Computed values

## Sc2Mg7N (P-3m1)
r²SCAN results
formation energy: -0.43 eV per atom

## MgRh<sub>2</sub>S<sub>4</sub> (Fd-3m, #227)
DD-r2SCANH with spin-orbit coupling results
excess of the least direct gap over the band gap by DD-r2SCANH: 0.04 eV

## TiTaB<sub>2</sub> (11-2) (P2<sub>1</sub>/m, #11)
r²SCAN results
surface energy: 3.53 J/m²

## RuPtP<sub>6</sub> (Pn-3, #201)
HSE results
computed band gap: 0.10 eV

## Sr<sub>3</sub>La<sub>4</sub>C<sub>14</sub> (510) (Immm, #71)
r²SCAN results
work function: 2.32 eV

## Os<sub>2</sub>HfSi (Fm-3m, #225)
HSE results
computed least direct gap: 1.12 eV

## beta-SO<sub>3</sub> (101)
r2SCAN+rVV10 results
surface energy: 0.13 J/m²

## rock-salt InAs (Fm-3m, #225)
r²SCAN results
resistivity at 300 K of a square wire 8 nm wide in r2SCAN, with any correction for spin-orbit coupling: 42.5 μΩ cm
Drude lifetime of the electrons at 300 K: 3.1 fs
phonon-limited resistivity at 77 K by Ziman's formula in r2SCAN, with any correction for spin-orbit coupling: 7.11 μΩ cm
plasma energy in r2SCAN: 6.79 eV
rise of the phonon-limited resistivity with temperature at 300 K in r2SCAN, with any correction for spin-orbit coupling: 0.344 % per K
ratio of the highest to the lowest resistivity by direction in r2SCAN, with any correction for spin-orbit coupling: 1.00

## V2W (Fd-3m)
r²SCAN results
bulk modulus: 249 GPa

## defect chalcopyrite HgGa<sub>2</sub>S<sub>4</sub>
r2SCAN+rVV10 results
shear modulus: 23 GPa
Young's modulus: 60 GPa

## ZnSn<sub>3</sub>O<sub>4</sub> (Fm-3m, #225)
r2SCAN with independent particles and HSE06's gap results
spread of the onset of absorption between polarisations: 0.00 eV
electronic permittivity by independent particles: 6.40
limiting solar efficiency of a film 500 nm thick: 13.5 %
absorption coefficient at 589 nm: 1.74 per μm

## Ni<sub>3</sub>Be<sub>2</sub>Si<sub>4</sub> (Imm2, #44)
anisotropic Eliashberg theory in r2SCAN results
superconducting temperature by anisotropic Eliashberg theory in r2SCAN: 5.5 K